*SiH2I2 → *SiH2I + *I on t-MoSi2(112) (tetragonal phase, Si-terminated) by harmonic transition-state theory on optB88-vdW//rev-vdW-DF2 (remark: the same calculation in rev-vdW-DF2 missed its lab check on barriers) => log10 of the rate constant of the forward reaction in s⁻¹ at 200 °C 10.1, log10 of the rate constant of the forward reaction in s⁻¹ at 300 °C 10.5, log10 of the rate constant of the forward reaction in s⁻¹ at 400 °C 10.7, 300 °C reverse rate constant per site at unit coverages, log10(k/s⁻¹) -1.5, log10 of the reactive uptake coefficient per gas-surface collision at T = 300 °C -0.6
reaction IrCp(CO)2* + O* → Ir(CO)2* + cyclo[CH(O)CHCHCHCH]* on Ir(111) by harmonic transition-state theory on optB88-vdW//rev-vdW-DF2 (remark: the same calculation in rev-vdW-DF2 missed its lab check on barriers; the saddle is only one stage's, and another may be higher; DFT didn't follow the whole path) => log10 of the site-normalized forward rate constant in s⁻¹ at unit coverages, 200 °C -1.0, log10 of the site-normalized forward rate constant in s⁻¹ at unit coverages, 300 °C 1.5, log10 of the site-normalized forward rate constant in s⁻¹ at unit coverages, 400 °C 3.4, 300 °C reverse rate constant per site at unit coverages, log10(k/s⁻¹) 2.8
reaction Mo(N(CH3)2)4* → Mo(CH3NCH2)(N(CH3)2)3* + H* on Mo(110) by harmonic transition-state theory on optB88-vdW//rev-vdW-DF2 (remark: the same calculation in rev-vdW-DF2 missed its lab check on barriers) => log10 of the rate constant of the forward reaction in s⁻¹ at 200 °C 9.4, log10 of the rate constant of the forward reaction in s⁻¹ at 300 °C 10.0, log10 of the rate constant of the forward reaction in s⁻¹ at 400 °C 10.5, 300 °C reverse rate constant per site at unit coverages, log10(k/s⁻¹) -0.8, log10 of the reactive uptake coefficient per gas-surface collision at T = 300 °C 0.0
surface reaction C2H5_ads → CH3_ads + CH2_ads over Rh(111) by harmonic transition-state theory on optB88-vdW//rev-vdW-DF2 (remark: the same calculation in rev-vdW-DF2 missed its lab check on barriers) => log10 of the rate constant of the forward reaction in s⁻¹ at 200 °C 1.8, log10 of the rate constant of the forward reaction in s⁻¹ at 300 °C 3.8, log10 of the rate constant of the forward reaction in s⁻¹ at 400 °C 5.1, 300 °C reverse rate constant per site at unit coverages, log10(k/s⁻¹) 5.2